First-principles data

Crystal, System, Theory, O-Si-O bond angle [degrees]
gaseous SiH2(OEt)2⁺, "doublet, cation of: diethoxysilane", ωB97X-D3(BJ), 102